{"compound": "MgPdSn", "space_group": "P-62m", "method": "r²SCAN", "dip position in the reflection spectrum [nm]": 670, "reflectance at the dip minimum [%]": 54}
{"compound": "CsKTlSb", "space_group": "Amm2, No. 38", "method": "r2SCAN+rVV10", "volume per atom [Å^3/atom]": 43.9}